With DFT-PBEsol, we obtain for ordered NaMg0.5Hg0.5F3 (R3) a volume of 13.4 Å^3/atom. Calculations on Cd4Mg2S3Se3 (P3m1) (at 3 GPa) with DFT-r2SCAN yield a volume of 24.9 Å^3/atom. Calculations on ScBa2O3 (Immm) (-0.75% [001] uniaxial strain) with MACE-MPA-0 (machine-learned potential) yield a volume of 19.5 Å^3/atom. With r2SCAN+D3(BJ), we obtain for InBrI2 (P-1) a volume of 42.2 Å^3/atom. Calculations on Ge6SiC (P3m1) with PET-OMAD-S (machine-learned potential) yield a volume of 19.5 Å^3/atom. Calculations on TaYSb (P4/nmm) with vdW-DF3-opt1 yield a volume of 22.7 Å^3/atom. Calculations on SrGeSb2O8 (C2/m) with vdW-DF3-opt1 yield a volume of 14.0 Å^3/atom. With DFT-PBEsol, we obtain for Zn2HfO4 (C2/m) (+1% biaxial strain in the (010) plane) a volume of 12.9 Å^3/atom.